First-principles data

- ligand-exchange pathway from In(CH<sub>3</sub>)<sub>3</sub> + SiH<sub>2</sub>I<sub>2</sub> to In(CH<sub>3</sub>)<sub>2</sub>I + SiH<sub>2</sub>ICH<sub>3</sub> in the gas phase: ωB97X-D3(BJ) In-I distance (new bond in the first product) 2.66 Å, In-I Mayer bond order (new bond in the first product) 0.98, Hirshfeld charge on the In in the first product 0.56 e